{"formula": "CaMgAu5", "sg": "I-4m2, no. 119", "xc": "DFT (r2SCAN)", "nearest neighbours (Mg–Au) [Å]": 2.68, "nearest neighbours (Au–Au) [Å]": 2.82, "nearest neighbours (Ca–Au) [Å]": 3.04}